Crystal	System	Method	Upward displacement of the TiO after 7.77 fs [angstrom]	Upward displacement of the TiO after 16.13 fs [angstrom]	Upward displacement of the TiO after 25.46 fs [angstrom]	Upward displacement of the TiO after 34.53 fs [angstrom]	Upward displacement of the TiO after 47.79 fs [angstrom]	Upward displacement of the TiO after 62.43 fs [angstrom]
initially clean TiN(100) with 8.4 O atoms added per nm²	recoil ejection of TiO from the surface, 16.47 eV outward normal kick, whole TiO moiety with shared ligands, anchored by 1 Ti-N, 3 Ti-O and 1 O-Ti bonds, Ti 0.25 Å below the highest atom, 0.71 nm² cell, 0 K, 1 trajectory	r2SCAN molecular dynamics	0.54	1.06	1.57	2.00	2.55	3.04